First-principles data

With LDA, we obtain for the (100) surface of TlGaSe2 (I4/mcm) (7.8 Å film) a conduction band minimum below the vacuum level of 5.1 eV. With PBE, we obtain for a zinc-blende cadmium telluride(110) slab (11.3 Å film) a conduction band minimum below the vacuum level of 4.0 eV. Experiment gives CdTe (zinc blende, F-43m) an electron affinity of 4.3 eV. With r2SCAN, we obtain for an ordered Cd₀.₂Hg₀.₄Zn₀.₄Te(010) slab (Imm2, #44) (6.7 Å film) a conduction band minimum below the vacuum level of 3.9 eV. With LDA, we obtain for a sheet of alpha-tin monoxide (2 layers) a conduction band minimum below the vacuum level of 3.9 eV. In experiments on SnO (P4/nmm), the electron affinity is 3.8 eV (printed film about 4 nm thick, UPS). With LDA, we obtain for a sheet of ZrHf₂S₆ a conduction band minimum below the vacuum level of 5.5 eV. Calculations on the (11-20) surface of alpha-GeTe (R3m) (12.7 Å film) with HSE06@PBE yield a conduction band minimum below the vacuum level of 4.0 eV. Experiment gives GeTe (R3m) an electron affinity of 4.2 eV (2e+20 carriers per cm³, from Al-Al2O3-GeTe junction, tunnelling). Calculations on a sheet of HfSSe (P-3m1) (4 layers) with PBE+D3(BJ) yield a conduction band minimum below the vacuum level of 5.1 eV. With PBEsol, we obtain for an AlCuCaSb₂(112̄0) slab (P3m1, #156) (8.8 Å film) a conduction band minimum below the vacuum level of 3.4 eV. With PBEsol, we obtain for the (0001) surface of α-quartz GeO2 (P3221) (7.6 Å film) a conduction band minimum below the vacuum level of 5.6 eV. Calculations on a (010) film of AlGa₂AsSb₂ (about 9 Å thick ({100} on the underlying tetragonal axes), with P for the outermost As) with PBE yield a conduction band minimum below the vacuum level of 4.0 eV. With PBEsol, we obtain for an Al₂GaP₃(010) slab (Imm2, #44) (5.8 Å film) a conduction band minimum below the vacuum level of 5.1 eV. Calculations on a sheet of indium monotelluride (R3m, #160) (1 layer) with HSE06@PBE yield a conduction band minimum below the vacuum level of 3.6 eV. With HSE06, we obtain for a sheet of HfSn2S4Se2 (remark: doubtful) a conduction band minimum below the vacuum level of 5.4 eV. Calculations on a sheet of WSeTe (P6₃mc, #186) (3 layers) with PBE (remark: doubtful) yield a conduction band minimum below the vacuum level of 5.0 eV. Calculations on a GaInO₃(0001) slab (R3̄, #148) (18.8 Å film) with PBEsol yield a conduction band minimum below the vacuum level of 4.5 eV. With PBEsol+D3(BJ), we obtain for a rock-salt cesium chloride(110) slab (9.8 Å film) a conduction band minimum below the vacuum level of 1.2 eV. Calculations on a sheet of ordered Mo₀.₅W₀.₅S₂ (C2/m, #12) (1 layer) with AM05 yield a conduction band minimum below the vacuum level of 4.0 eV. Calculations on an ordered Sn₀.₂₅Si₀.₇₅(112̄0) slab (R3m, #160) (4.0 Å film, hydrogen-capped) with HSE06@PBE yield a conduction band minimum below the vacuum level of 2.7 eV. Calculations on a SnCdS₃(112̄0) slab (R3̄, #148) (13.2 Å film) with PBEsol yield a conduction band minimum below the vacuum level of 5.5 eV. Calculations on a sheet of BiSb₇Te₁₂ (R3m, #160) (1 layer) with PBE+D3(BJ) yield a conduction band minimum below the vacuum level of 4.1 eV. With PBE, we obtain for a ZnHgCdS₃(112̄0) slab (P3m1, #156) (4.1 Å film) a conduction band minimum below the vacuum level of 4.0 eV. Calculations on an ilmenite-type magnesium metastannate(112̄0) slab (8.0 Å film) with HSE06 yield a conduction band minimum below the vacuum level of 5.0 eV. With PBEsol, we obtain for the (11-20) surface of CdZn2S2Se (P3m1) (3.9 Å film) a conduction band minimum below the vacuum level of 3.6 eV. Calculations on a CdCaS₂O₈(010) slab (Amm2, #38) (6.9 Å film) with vdW-DF2 yield a conduction band minimum below the vacuum level of 4.0 eV. With HSEsol, we obtain for a sheet of Ga2TeSe (remark: doubtful) a conduction band minimum below the vacuum level of 3.7 eV. With PBEsol, we obtain for an ordered In₀.₈Al₀.₂P(112̄0) slab (R3m, #160) (4.1 Å film) a conduction band minimum below the vacuum level of 3.7 eV. Calculations on a sheet of 3R-molybdenum disulfide (1 layer) with LDA yield a conduction band minimum below the vacuum level of 4.3 eV. As measured, MoS2 (P63/mmc) has an electron affinity of 4 eV. Calculations on a m-zirconia(010) slab (10.5 Å film) with revTPSS yield a conduction band minimum below the vacuum level of 1.3 eV. In experiments on ZrO2 (phase not stated), the electron affinity is 2.5 eV. Calculations on a CuLiClBr(112̄0) slab (P3m1, #156) (9.7 Å film) with r2SCAN yield a conduction band minimum below the vacuum level of 2.8 eV. Calculations on the (10-10) surface of wurtzite GaSb (P63mc) (11.2 Å film) with PBE+D3(BJ) yield a conduction band minimum below the vacuum level of 3.8 eV. In the lab, GaSb (F-43m) shows an electron affinity of 4.03 eV. Calculations on a NaRbHI(110) slab (P4mm, #99) (12.3 Å film) with rSCAN yield a conduction band minimum below the vacuum level of 1.4 eV. Calculations on an alpha-quartz silica(0001) slab (7.3 Å film) with TPSS yield a conduction band minimum below the vacuum level of 4.7 eV. In the lab, SiO2 (phase not stated) shows an electron affinity of 0.9 eV.